DFT results

According to r2SCAN with HSE06 band edges + a hydrogenic model with r2SCAN's band mass, potassium at an interstitial site (K_i) in hawleyite (cadmium(II) sulfide) (μ_K − μ_K(elemental) = 0 eV) (remark: a lower state may be missing; not checked against measurements) has a ΔEf(q = 0) with the Fermi energy at the VBM of 0.83 eV. At the r2SCAN with HSE06 band edges level, a rhenium dopant on a carbon site (Re_C) in orthorhombic silicon carbodiimide nitride (Si2CN4) (Aea2) (μ_Re = -0.14 eV and μ_C = 0 eV, referenced to the elements) (remark: the host itself is unstable; the chemical potentials are unsure; not converged with the cell's size; not checked against measurements) shows a ΔEf(q = +2) with the Fermi energy at the VBM of 1.02 eV, a ΔEf(q = +1) with the Fermi energy at the VBM of 1.87 eV, a ΔEf(q = 0) with the Fermi energy at the VBM of 4.10 eV, a ΔEf(q = -1) with the Fermi energy at the VBM of 6.76 eV, a ΔEf(q = -2) with the Fermi energy at the VBM of 11.19 eV and a ΔHf (EF = E_VBM + Eg/2) of 3.87 eV.